Crystal	System	Functional	Remark	Energy penalty for substitutional occupancy by O relative to its most stable state there [eV]	Interstitial oxygen energy relative to the most stable oxygen state there [eV]
O diffusion along the coincidence interface of Cu(111) with Si-terminated 3C-SiC(111)	matched at 13:9 surface cells, rotated by 13.9°, SiC strained by -1.4% and -1.4%	DFT-PBEsol	the same calculation in r2SCAN missed its lab check; an idealized interface	0.13	0.00